DFT results

GFN1-xTB (tight binding) run on ZrTi6C2N5 (#8), -1% strain applied along the [010] axis finished: strain energy per atom = 0.810 meV/atom, applied uniaxial stress (σ > 0 for tension) = -3.452 GPa